First-principles data

trigonal BaSi2 (P-3m1), -0.75% biaxial strain in the (11-20) plane by DFT-r2SCAN => density of states N(E) averaged over approximately E_F ± 0.2 eV 0.291 states/eV per atom, average band velocity magnitude at E_F 5.693 10⁵ m/s, direction-averaged Drude plasma frequency 3.546 eV, elastic strain energy 1.077 meV/atom, half-trace of the in-plane stress tensor (compression negative) -0.861 GPa
TiAg intermetallic (Pmma), +2.4% biaxial strain parallel to (010), zero out-of-plane strain by DFT-PBEsol (remark: doubtful) => elastic strain energy 16.44 meV/atom